Simulation summary

* Ba3SrCa12 (P4/mmm): r2SCAN mean Bader basin volume (Ba) 42.7 Å³, mean Bader basin volume (Sr) 32.2 Å³, mean Bader basin volume (Ca) 50.7 Å³
* EuPbI4 (C2/m): r²SCAN+rVV10 mean Bader basin volume (Pb) 26.9 Å³, mean Bader basin volume (Eu) 22.1 Å³, mean Bader basin volume (I) 51.6 Å³
* Ba3In2Ge4 (C2/m): r2SCAN mean Bader basin volume (Ba) 29.6 Å³, mean Bader basin volume (In) 31.3 Å³, mean Bader basin volume (Ge) 30.7 Å³
* RhLa3Ge2 (Pnma): r2SCAN mean Bader basin volume (La) 24.9 Å³, mean Bader basin volume (Rh) 23.3 Å³, mean Bader basin volume (Ge) 31.0 Å³
* AlZn2Au4Y (R-3m): r2SCAN mean Bader basin volume (Y) 15.3 Å³, mean Bader basin volume (Au) 24.1 Å³, mean Bader basin volume (Zn) 13.2 Å³, mean Bader basin volume (Al) 6.5 Å³
* GaAu2Mg8 (C2/m): r2SCAN mean Bader basin volume (Mg) 7.9 Å³, mean Bader basin volume (Au) 52.9 Å³, mean Bader basin volume (Ga) 49.6 Å³
* MgZn2Ga (Cmcm): r2SCAN mean Bader basin volume (Mg) 6.8 Å³, mean Bader basin volume (Zn) 19.2 Å³, mean Bader basin volume (Ga) 21.8 Å³
* TiBaTe3 (P63/mmc): r²SCAN+rVV10 mean Bader basin volume (Ba) 29.5 Å³, mean Bader basin volume (Ti) 10.8 Å³, mean Bader basin volume (Te) 39.6 Å³